DFT results

HSE06@PBE predicts that gallium niobate (GaNbO4) (Cmmm) has a theoretical smallest direct gap of 3.518 eV.
hybrid DFT (HSE06) predicts that an ultrathin sheet of ZrSSe (P3m1) (2-layer stack) has a theoretical smallest direct gap of 1.953 eV.
DFT (PBEsol) gives the (11-20) ordered Hg0.4Zn0.6S surface (R3m) (thickness t = 3.9 Å) a theoretical smallest direct gap of 2.001 eV.
DFT (PBE) gives the (11-20) ordered InP0.5Sb0.5 surface (R3m) (thickness t = 8.8 Å) a theoretical smallest direct gap of 0.949 eV.